Calculated properties

monoclinic TiSi$_{3}$O$_{8}$ [P2/m, no. 10] / PBE / directionally averaged hole effective mass (harmonic mean) 1.663 m₀ / Voigt–Reuss–Hill shear modulus 169.0 GPa / Young's modulus E in the Hill approximation 414.0 GPa / ν$_{H}$ 0.225 / v$_{L}$ (polycrystal) 10.71 km s⁻¹
SnPbSeTe [P4/mmm], +3% uniaxial strain along [001] / PET-OMAD-S (machine-learned potential) / average volume per atom 30.9 Å3/atom
Sr2TiNbO6 [P4/mmm], +0.75% biaxial strain in the (001) plane / PBE / calculated bandgap energy 0.00 eV
monoclinic ordered Cd$_{0.25}$Zn$_{0.75}$S [Pm, no. 6], -1.6% biaxial strain in the (100) plane / PBEsol / a 6.418 Å / b 3.790 Å / cell parameter along the c axis 6.615 Å / crystallographic density D$_{x}$ 4.508 g/cm^3 / average distance from each atom to its closest neighbor 2.328 Å / min. Zn–1NN distance 2.281 Å